Computed values

[HSE06 on r2SCAN geometries] β-Ga₂O₃:Hf (C2/m) with [Hf] = 1.6×10²¹ cm⁻³ (4.17% of the Ga sites), uncharged dopants in a regular array, each next to 6 oxygen atoms, r2SCAN lattice as before doping, mirror-only site symmetry, SOC ignored (remark: not checked against measurements): average energy above the valence band maximum of the Hf d level in the conduction band = 7.15 eV, onset of the Hf d band within the conduction band, measured from the valence band top = 6.52 eV, maximum energy of the Hf d band within the conduction band (VBM = 0) = 7.56 eV, proportion of states occupied in the conduction-band Hf d level = 0.0 %, fraction of the conduction-band Hf d level localized on Hf = 53 %
[LAK on r2SCAN geometries] InGaZnO4 (R3m) with Hf on 6.25% of the In sites (7.7×10²⁰ cm⁻³), crystal with Ga and Zn in separate layers, periodic array of neutral dopants, at the undoped r2SCAN lattice, site symmetry 3m, no spin-orbit coupling (remark: not checked against measurements; another form is close in energy, and other methods may prefer it): average energy above the valence band maximum of the Hf d level in the conduction band = 5.21 eV, onset of the Hf d band within the conduction band, measured from the valence band top = 4.89 eV, maximum energy of the Hf d band within the conduction band (VBM = 0) = 5.69 eV, proportion of states occupied in the conduction-band Hf d level = 0.0 %, fraction of the conduction-band Hf d level localized on Hf = 42 %
[TASK on r2SCAN geometries] InGaZnO4 (R3m) with Hf on 6.25% of the Zn sites (7.7×10²⁰ cm⁻³), crystal with Ga and Zn in separate layers, periodic array of neutral dopants, at the undoped r2SCAN lattice, no spin-orbit coupling (remark: not checked against measurements): average energy above the valence band maximum of the Hf d level in the conduction band = 6.01 eV, onset of the Hf d band within the conduction band, measured from the valence band top = 5.91 eV, maximum energy of the Hf d band within the conduction band (VBM = 0) = 6.31 eV, proportion of states occupied in the conduction-band Hf d level = 0.0 %, fraction of the conduction-band Hf d level localized on Hf = 42 %
[TASK on r2SCAN geometries] ZnO (P63mc) with Hf on 1.39% of the Zn sites (5.9×10²⁰ cm⁻³), periodic array of neutral dopants, at the undoped r2SCAN lattice, no spin-orbit coupling (remark: not checked against measurements): average energy above the valence band maximum of the Hf d level in the conduction band = 5.35 eV, onset of the Hf d band within the conduction band, measured from the valence band top = 5.21 eV, maximum energy of the Hf d band within the conduction band (VBM = 0) = 5.48 eV, proportion of states occupied in the conduction-band Hf d level = 0.0 %, fraction of the conduction-band Hf d level localized on Hf = 54 %
[DFT (r2SCAN)] β-Ga2O3 (C2/m) with Hf on 8.33% of the Ga sites (3.2×10²¹ cm⁻³), periodic array of neutral dopants, site beside 6 O, at the undoped r2SCAN lattice, no spin-orbit coupling (remark: not checked against measurements): average energy above the valence band maximum of the Hf d level in the conduction band = 6.07 eV, onset of the Hf d band within the conduction band, measured from the valence band top = 5.55 eV, maximum energy of the Hf d band within the conduction band (VBM = 0) = 6.65 eV, proportion of states occupied in the conduction-band Hf d level = 0.0 %, fraction of the conduction-band Hf d level localized on Hf = 57 %
[TASK on r2SCAN geometries] Hf-doped InGaZnO₄ (R3m, 25% of In sites substituted, 3.1×10²¹ cm⁻³), Ga and Zn ordered into separate layers, periodic impurities in the neutral charge state, lattice vectors from r2SCAN before doping, SOC off (remark: not checked against measurements): average energy above the valence band maximum of the Hf d level in the conduction band = 6.07 eV, onset of the Hf d band within the conduction band, measured from the valence band top = 4.99 eV, maximum energy of the Hf d band within the conduction band (VBM = 0) = 7.48 eV, proportion of states occupied in the conduction-band Hf d level = 0.0 %, fraction of the conduction-band Hf d level localized on Hf = 50 %